DFT results

BEEF-vdW (VASP) gives oxygen on a monolayer of Pt on Ir(111), after 10 L of O2 at 450 K a differential adsorption energy of atomic oxygen at the coverage reached of -0.55 eV and a mean adsorption energy of oxygen of -0.47 eV. BEEF-vdW (VASP, free layers: 3, k points: 12, layers: 6) gives oxygen on Mo(110) at +6% strain an adsorption energy of atomic oxygen at 1/4 monolayer coverage of -4.02 eV and a surface-normal vibrational wavenumber of O at 1/4 ML of 414 1/cm. r2SCAN (our DFT code, on VASP's structure, k points: 4) gives the Al impurity occupying Si site 2 in atomic plane 1 of an amorphous Ti0.33(Si,Ge)0.67 contact to Si0.5Ge0.5 (sample 2, neighbouring atoms: 1 Ti, 2 Ge and 2 Si) an impurity segregation energy from the bulk of -0.35 eV and an electron injection barrier shift of 0.180 eV. r2SCAN (VASP, relaxed) predicts that B in a void of the film (site 3, with 3 Ti, 4 Ge and 1 Si as neighbours) at a contact of amorphous Ti0.50(Si,Ge)0.50 on Si0.5Ge0.5, sample 16 has an impurity segregation energy from the bulk of 0.09 eV, an electron injection barrier shift of 0.02 eV and a volume increase due to the dopant of 9.91 Å^3. r2SCAN (CP2K, relaxed, arrangements: 3, cutoff ry: 1600, force limit: 0.015) predicts that the Ge diffusion step along O-Si⁴⁺-O (site 9, θ(Si-O-Si) = 118°, 126°) in an amorphous SiO2 network with a VO defect has an E_f (relative to the atom in c-Si) of 6.34 eV. HSE06 (VASP, free layers: 3, k points: 16, layers: 7) predicts that oxygen on Al(111) at -4.8% strain has a differential O adsorption energy from 1/2 to 1 ML of -4.53 eV. r2SCAN predicts that variant 2 of the Ru (21-30) GB has a grain boundary energy per unit area of 1.92 J/m², an excess volume ΔV/A of 0.256 Å and a grain boundary specific resistivity of 1.057 fΩ m². r2SCAN gives the Cu Σ19(331) GB + C (interstitial, site 2) an excess volume ΔV/A of 0.426 Å and a grain boundary specific resistivity of 0.636 fΩ m².